r2SCAN+rVV10 run on aluminum lanthanum hafnium oxide glass (Al0.38La0.32Hf0.3O1.65) (remark: a learned potential made the glass) finished: optical dielectric constant = 3.71, static dielectric constant = 18.1
r2SCAN+rVV10 run on tantalum aluminum oxide glass (Ta0.52Al0.48O2.02) (remark: a learned potential made the glass) finished: optical dielectric constant = 3.66, static dielectric constant = 13.0
r2SCAN+rVV10 run on silicon hafnium aluminum oxide glass (Si0.39Hf0.37Al0.24O1.88) (remark: a learned potential made the glass) finished: optical dielectric constant = 3.02, static dielectric constant = 8.59
r2SCAN+rVV10 run on La-doped Al2O3 glass (23 cation % La) (remark: a learned potential made the glass) finished: optical dielectric constant = 3.13, static dielectric constant = 12.1
r2SCAN+rVV10 run on amorphous Hf54Mg38Sr8 oxynitride with 6% N (remark: a learned potential made the glass) finished: optical dielectric constant = 3.92, static dielectric constant = 17.2
r2SCAN+rVV10 run on boron sodium silicon zinc oxide glass (B0.58Na0.18Si0.18Zn0.06O1.38) (remark: a learned potential made the glass) finished: optical dielectric constant = 2.29, static dielectric constant = 5.31
r2SCAN+rVV10 run on zirconium niobium oxide glass (Zr0.6Nb0.4O2.2) (remark: a learned potential made the glass) finished: optical dielectric constant = 4.86, static dielectric constant = 25.7
r2SCAN+rVV10 run on Zr-La-O glass (cation ratio Zr:La = 90:10) (remark: a learned potential made the glass) finished: optical dielectric constant = 4.73, static dielectric constant = 25.2